Simulation summary

PET-MAD-S 1.6 (machine-learned potential) run on Ti5Te4 (I4/m, tetragonal), -2% uniaxial strain along [110] finished: ΔE vs. the undeformed cell = 3.049 meV/atom, uniaxial stress (+ tensile, − compressive) = -2.310 GPa
HSE06 run on Fe2Co5Ni (I4/mmm, tetragonal), -2% uniaxial strain along [001] (remark: doubtful: the cells may be in different spin or electronic states, so their differences needn't come from the stated change) finished: density of states within about 0.2 eV of the Fermi energy = 0.432 states/eV per atom, spin polarisation of the electronic states near the Fermi level = -49.32 %, largest local magnetic moment (spin contribution) = 3.189 μB